First-principles data

Compound & System & Theory & Remark & ZPE-uncorrected reaction energy (electronic energies only) [eV] & ΔrG at 200 °C, pi = 1 bar for every gas [eV] & ΔrG at 300 °C, pi = 1 bar for every gas [eV] & ΔrG at 400 °C, pi = 1 bar for every gas [eV] \\
\hline
reaction Ti(N(CH3)2)4(g) + 2 SiH3CH3(g) → TiSi2(s) + 2 HN(CH3)2(g) + 2 CH3NCH2(g) + 2 H2(g) + 2 CH4(g) & - & rev-vdW-DF2 & this method missed its lab check, putting depositions too far uphill & 1.62 & -1.49 & -2.11 & -2.73 \\
reaction 4/15 Ti5Si3(s) + TiF4(g) → 1/5 Ti5Si4(s) + 4/3 TiF3(s) & - & RPBE//rev-vdW-DF2 & this method missed its lab check, putting depositions too far uphill & -0.63 & 0.33 & 0.52 & 0.71 \\
reaction MoCp2Cl2(g) + 10/3 N2O(g) → Mo(s) + 4/3 CpH(g) + 10/3 CO(g) + 10/3 N2(g) + 2 HCl(g) & - & r2SCAN+rVV10//rev-vdW-DF2 & this method missed its lab check, putting depositions too far uphill & -2.57 & -7.50 & -8.41 & -9.31 \\
the reaction WF6(g) + 3 CH3CH2OH(g) → W(s) + 3 CH3CHO(g) + 6 HF(g) & - & optB88-vdW//rev-vdW-DF2 & this method missed its lab check, putting depositions too far uphill & 5.76 & 1.82 & 1.09 & 0.36 \\
reaction Ni(Me-amd)2(g) + 11 AlH(CH3)2(g) → NiAl3(s) + 2 Al(Me-amd)(CH3)2(g) + 6 Al(CH3)3(g) + 11/2 H2(g) & Me-amd: N,N'-dimethylacetamidinate & optB88-vdW//rev-vdW-DF2 & this method missed its lab check, putting depositions too far uphill & -10.13 & -9.49 & -9.42 & -9.35 \\
reaction Rh(MeCp)(chd)(g) + 3 N2H4(g) → Rh(s) + C6H6(g) + 6 HCN(g) + 15/2 H2(g) & chd: 1,3-cyclohexadiene & optB88-vdW//rev-vdW-DF2 & this method missed its lab check, putting depositions too far uphill & 6.11 & -2.94 & -4.41 & -5.89 \\
reaction Ir(hfac)(CO)2(g) + 5 NH3(g) → Ir(s) + 2 CO2(g) + 5 HCN(g) + 5/2 H2(g) + 6 HF(g) & hfac: hexafluoroacetylacetonate & RPBE//rev-vdW-DF2 & this method missed its lab check, putting depositions too far uphill & 4.46 & -3.30 & -4.68 & -6.07 \\
the reaction Sc(acac)3(g) + SiCl4(g) → ScSi(s) + 9/2 C2H2(g) + 6 CO(g) + 4 H2(g) + 4 HCl(g) & acac: acetylacetonate & RPBE//rev-vdW-DF2 & this method missed its lab check, putting depositions too far uphill & 24.81 & 11.02 & 8.58 & 6.14 \\
reaction CoCp2(g) + 2 SiH3N(CH3)2(g) → CoSi2(s) + 2 CH3NCH2(g) + 5 C2H2(g) + 4 H2(g) & - & RPBE//rev-vdW-DF2 & this method missed its lab check, putting depositions too far uphill & 10.25 & 3.91 & 2.77 & 1.62 \\
reaction NbCp(CO)4(g) + 10/3 SiH2I2(g) → NbSi2(s) + 5/3 CH3CCH(g) + 4/3 SiI2(g) + 4 CO(g) + 1/2 H2(g) + 4 HI(g) & - & r2SCAN+rVV10//rev-vdW-DF2 & this method missed its lab check, putting depositions too far uphill & 9.27 & 3.94 & 2.92 & 1.91 \\
reaction ZrF4(g) + 4/3 Si3H8(g) → ZrSi2(s) + 2 SiF2(g) + 16/3 H2(g) & - & rev-vdW-DF2 & this method missed its lab check, putting depositions too far uphill & 1.55 & -1.30 & -1.83 & -2.37 \\
reaction Ru(acac)2(CO)2(g) → Ru(s) + 6 CH2CO(g) + H2(g) & acac: acetylacetonate & r2SCAN+rVV10//rev-vdW-DF2 & this method missed its lab check, putting depositions too far uphill & 9.54 & 3.98 & 2.99 & 2.01 \\
the reaction 2 Ni(PF3)4(g) + 27 AlH3(N(CH3)3)(g) → Ni2Al3(s) + 24 AlF(g) + 27 N(CH3)3(g) + 57/2 H2(g) + 8 PH3(g) & - & optB88-vdW//rev-vdW-DF2 & this method missed its lab check, putting depositions too far uphill & 15.28 & -25.93 & -33.94 & -41.92 \\
reaction of 5 Ti(CH3)Cl3, 3 SiCl4 and 16 H2, all gaseous, to give solid Ti5Si3 plus 5 CH4 and 27 HCl in the gas phase & - & optB88-vdW//rev-vdW-DF2 & this method missed its lab check, putting depositions too far uphill & 19.35 & 14.75 & 13.67 & 12.63 \\
reaction Cu(P(CH3)3)Cp(g) + 1/6 (CH3)3CNH2(g) → Cu(s) + CpH(g) + P(CH3)3(g) + 1/6 CH3CCH(g) + 1/6 HCN(g) & - & RPBE//rev-vdW-DF2 & this method missed its lab check, putting depositions too far uphill & 0.44 & -0.44 & -0.60 & -0.76 \\
reaction Ni(iPr-dad)2(g) + 1/2 CH3OH(g) + 12 O2(g) → Ni(s) + 12 CO2(g) + 4 HCN(g) + 1/2 CO(g) + 15 H2(g) & iPr-dad: 1,4-diisopropyl-1,4-diazabutadiene & rev-vdW-DF2 & this method missed its lab check, putting depositions too far uphill & -36.53 & -50.71 & -53.05 & -55.42 \\
net reaction Pt(CH3)2(CO)2(gas) + 2 NH3(gas) → Pt(solid) + 2 HCN(gas) + 2 CO(gas) + 5 H2(gas) & - & rev-vdW-DF2 & this method missed its lab check, putting depositions too far uphill & 5.64 & 0.95 & 0.21 & -0.54 \\
reaction Ni(CH2CHCH2)Cp(g) + 5/2 SiH2Cl2(g) → NiSi2(s) + CpH(g) + 1/2 SiCl2(g) + 3/2 C2H2(g) + H2(g) + 4 HCl(g) & - & RPBE//rev-vdW-DF2 & this method missed its lab check, putting depositions too far uphill & 5.24 & 2.03 & 1.43 & 0.83 \\
reaction Cu(hfac)(cod)(g) + 2 Al(CH3)3(g) → CuAl(s) + Al(hfac)(CH3)2(g) + 1/2 cod(g) + 1/2 cyclo[CHCHCHCHCHCHCHCH](g) + 1/2 C2H4(g) + 3 CH4(g) & cod: 1,5-cyclooctadiene, hfac: hexafluoroacetylacetonate & RPBE//rev-vdW-DF2 & this method missed its lab check, putting depositions too far uphill & -2.87 & -4.14 & -4.39 & -4.63 \\
reaction 7 Al(CH3CH(CH2)CH3)3(g) + RuF5(g) → RuAl2(s) + 5 Al(CH3CH(CH2)CH3)2F(g) + 11 CH3C(CH2)CH3(g) + 11/2 H2(g) & - & r2SCAN+rVV10//rev-vdW-DF2 & this method missed its lab check, putting depositions too far uphill & -4.86 & -16.10 & -18.12 & -20.14 \\
reaction 7/2 [Al(N(CH3)2)3]2(g) + ZrBr4(g) → ZrAl3(s) + 4 Al(N(CH3)2)2Br(g) + 13 CH3NCH2(g) + 13/2 H2(g) & - & r2SCAN+rVV10//rev-vdW-DF2 & this method missed its lab check, putting depositions too far uphill & 27.04 & 9.87 & 6.82 & 3.76 \\
the reaction 1/2 Co2(CO)8(g) + 4 N2O(g) → Co(s) + 4 CO2(g) + 4 N2(g) & - & r2SCAN+rVV10//rev-vdW-DF2 & this method missed its lab check, putting depositions too far uphill & -11.38 & -13.70 & -14.15 & -14.60 \\
reaction 1.362 W(s) + CO(g) → 0.02128 W17O47(s) + WC(s) & - & r2SCAN+rVV10//rev-vdW-DF2 & not checked against measurements & -2.99 & -2.07 & -1.88 & -1.69 \\
reaction Ir(EtCp)(cod)(g) + AlH3(N(CH3)3)(g) → IrAl(s) + cyclo[C(CHCH3)CHCHCHCH](g) + N(CH3)3(g) + 4 C2H4(g) & cod: 1,5-cyclooctadiene & RPBE//rev-vdW-DF2 & this method missed its lab check, putting depositions too far uphill & -0.99 & -4.52 & -5.22 & -5.92 \\